Simulation summary

1. reaction WBr5(g) + 5/2 HCOOH(g) → W(s) + 5/2 CO2(g) + 5 HBr(g), per W atom deposited: CCSD(T) with measured sublimation enthalpies heat of reaction at 298 K (ΔH) -0.13 eV